First-principles data

* V_Si near the interface of SiO$_{2}$ on polar 4H-SiC surfaces (interface model 4), SiC side of interface 2 between C-face 4H-SiC(000$\bar{1}$) and SiO$_{2}$, depth 6.4 Å, site with bonds to 4 C: HSE (remark: one site in one model) net spin polarization N↑ − N↓ in charge state -1 3 μ_B, shortest C–C internuclear distance across the vacancy with defect charge q = -1 3.31 Å, largest local magnetic moment by Hirshfeld analysis, on C, charge state -1 0.49 μ_B